First-principles data

* PdRhTe (space group Pnma, #62): r²SCAN density of states at the Fermi level 0.53 per eV per atom
* Mg3In2Sn6 (space group P-1): r²SCAN density of states at the Fermi level 0.43 per eV per atom
* LaNiPt2 (space group R-3m, #166): r²SCAN density of states at the Fermi level 0.58 per eV per atom
* MgMnRu2 (space group P4/mmm, #123): r²SCAN density of states at the Fermi level 0.50 per eV per atom
* TiMo3N4 (space group Pm-3m, #221): r²SCAN density of states at the Fermi level 0.55 per eV per atom
* Y3Se4 (space group I4/mmm, #139): r2SCAN+rVV10 density of states at the Fermi level 0.25 per eV per atom
* Ba7Ru4O15Cl2 (space group R-3m): r²SCAN density of states at the Fermi level 0.079 per eV per atom
* YPd5Ag2 (space group I4/mmm): r²SCAN density of states at the Fermi level 0.33 per eV per atom
* ZrMnGe (space group Pnma, #62): r²SCAN density of states at the Fermi level 0.26 per eV per atom
* Hf3C2O (space group C2/m, #12): r²SCAN density of states at the Fermi level 0.24 per eV per atom
* Zr6MnP2 (space group P-62m, #189): r²SCAN density of states at the Fermi level 0.58 per eV per atom
* SrNiSiN (space group P4/nmm, #129): r²SCAN density of states at the Fermi level 0.34 per eV per atom